Computed values

binary-encounter-Bethe (BEB) theory on Hartree-Fock orbitals with an ωB97M-V threshold predicts that gaseous Sb(SiMe3)3 (name: tris(trimethylsilyl)antimony) (remark: not checked against measurements) has a total electron ionization (EI) cross-section maximum of 40.9 Å² and an energy of the electron-impact ionisation cross-section maximum of 66 eV.

binary-encounter-Bethe (BEB) theory on Hartree-Fock orbitals with an ωB97M-V threshold predicts that gaseous FeCp(NH2) (name: amido(cyclopentadienyl)iron) (remark: not checked against measurements; its ionization threshold is unsure; Hartree-Fock's electronic state may differ from DFT's) has a total electron ionization (EI) cross-section maximum of 16.4 Å² and an energy of the electron-impact ionisation cross-section maximum of 78 eV.

binary-encounter-Bethe (BEB) theory on Hartree-Fock orbitals with an ωB97M-V threshold gives gaseous SiMe2(NHMe) (name: dimethyl(methylamido)silicon) (remark: not checked against measurements) a total electron ionization (EI) cross-section maximum of 14.6 Å² and an energy of the electron-impact ionisation cross-section maximum of 70 eV.

binary-encounter-Bethe (BEB) theory on Hartree-Fock orbitals with an ωB97M-V threshold gives gaseous InF3(CO) (name: carbonyltrifluoroindium) (remark: not checked against measurements) a total electron ionization (EI) cross-section maximum of 8.77 Å² and an energy of the electron-impact ionisation cross-section maximum of 118 eV.

binary-encounter-Bethe (BEB) theory on Hartree-Fock orbitals with an ωB97M-V threshold predicts that gaseous HfCp(NH2) (name: amido(cyclopentadienyl)hafnium) (remark: not checked against measurements; Hartree-Fock's electronic state may differ from DFT's; spin-contaminated) has a total electron ionization (EI) cross-section maximum of 19.2 Å² and an energy of the electron-impact ionisation cross-section maximum of 67 eV.

binary-encounter-Bethe (BEB) theory on Hartree-Fock orbitals with an ωB97M-V threshold predicts that gaseous Sb(OMe) (name: methoxoantimony) (remark: not checked against measurements) has a total electron ionization (EI) cross-section maximum of 8.84 Å² and an energy of the electron-impact ionisation cross-section maximum of 67 eV.

binary-encounter-Bethe (BEB) theory on Hartree-Fock orbitals with an ωB97M-V threshold predicts that gaseous InMe2(NEt2) (name: (diethylamido)dimethylindium) (remark: not checked against measurements) has a total electron ionization (EI) cross-section maximum of 23.4 Å² and an energy of the electron-impact ionisation cross-section maximum of 75 eV.

binary-encounter-Bethe (BEB) theory on Hartree-Fock orbitals with an ωB97M-V threshold gives gaseous HfCp(OMe) (name: (cyclopentadienyl)(methoxo)hafnium) (remark: not checked against measurements; Hartree-Fock's electronic state may differ from DFT's; spin-contaminated) a total electron ionization (EI) cross-section maximum of 20.6 Å² and an energy of the electron-impact ionisation cross-section maximum of 70 eV.